We ran rev-vdW-DF2 on a lone Mo atom adsorbed on H-covered Si(100)-2×1 (two H per dimer, one on each Si atom) (remark: the same calculation in r2SCAN+rVV10 missed its lab check on barriers; the adatom is metastable, as it's lower once it enters or rearranges the surface; it may sink or react before it hops; it lies within the top layers, so is no ordinary adatom; it has partly or wholly broken a bond of the surface; assumes that the spin changes freely along the path) and found that its surface migration energy by the hopping mechanism, second easiest direction is 1.439 eV.